First-principles data

At the r2SCAN + Kubo-Greenwood on PBEsol geometries level, anti-site disordering in Zr2Si [I4/mcm] (long-range order parameter S = 0.74, with 1 fully ordered and 0 fully disordered, static lattice, directionally averaged) (remark: not checked against measurements) shows a residual resistivity ρ0 of 188 μΩ cm. According to BEEF-vdW on rescaled rev-vdW-DF2 geometries, Si/Ti-terminated Ti5Si3(0001) with one outermost Si atom replaced by Mg (optimized geometry has Mg off its nominal site) (remark: the same calculation in rev-vdW-DF2 missed its lab check on pure metals; not fully relaxed; reference state: run without spin, though it may be magnetic) has a ΔE_seg (this site minus the equivalent site at 5.1 Å depth) of -1.62 eV. At the r2SCAN+rVV10 level, the band of the torsion of CH3 bonded to N (one mode per cell) at the reacting site after the step SiMe3(NMe2) → SiMe3* + NMe2* on bare Al(111) surface (cell area 1.1 nm²) (remark: the product may have lower forms) shows a proportion of the band due to the named motion of 70 %. At the r2SCAN with semicore states level, an O atom (bonded to 4 Zn at 1.94 to 2.10 Å) in amorphous In-Zn oxide (In:Zn = 1:3) (defect-free, quenched sample 6) (remark: such values missed their lab check; a learned potential made the glass) shows a ¹⁷O C_Q of 2.29 MHz. According to r2SCAN, an extra Ni atom in amorphous phosphosilicate with eight Si per P (defect charge +1, ensemble average over cells) (remark: the glass is a bond-switching model) has a Bader charge of Ni at the highest-energy point of the migration path of 0.79 e, a total magnetic moment at the transition state of migration of 1 Bohr magnetons, a dNN(Ni) at the migration transition state of 1.99 angstrom and a transition-state strain energy of the glass matrix for migration of 0.87 eV. At the r2SCAN+rVV10//rev-vdW-DF2 level, CH3OH(ads) → CH3O(ads) + H(ads) on Mo(321) at a CH2CHCH2 precoverage of 2.7 nm⁻² (surface cell area 1.11 nm²) (remark: not checked against measurements; the layer rearranges into a higher form than its reference, and a lower one may exist) shows a ΔE_rxn (species adsorbed separately) of -1.81 eV. According to r2SCAN, an O atom (bonded to 3 Ga; to 1 In and 3 Ga without the defect; 1.94 Å from the defect) at an O vacancy (charge 0; the missing O was bonded to 3 Ga; nearest metals Ga at 1.4 Å, Ga at 1.9 Å, Ga at 2.3 Å, In at 3.4 Å and Ga at 3.7 Å) in a-InGaO (In:Ga = 1:1) (remark: not checked against measurements; a learned potential made the glass; with the core hole its sign may differ) has an initial-state chemical shift of the O 1s binding energy from its mean in the defect-free film of -0.48 eV and an initial-state O 1s core-level binding energy shift relative to the same atom in the defect-free structure of -0.04 eV. At the r2SCAN level, wurtzite AlN alloyed with Ca and Ge at 16.7% and 16.7% of the cation sites, respectively (zero stress, single Al32Ca8Ge8N48 SQS, homogeneous polarization switching via the nonpolar h-BN-like phase) (remark: the same calculation in r2SCAN+rVV10 missed its lab check; real films switch at far lower fields) shows an Ec (intrinsic, max. path slope, forward) of 37.8 MV/cm and an intrinsic switching field from the maximum slope of the energy path, backward of 36.7 MV/cm.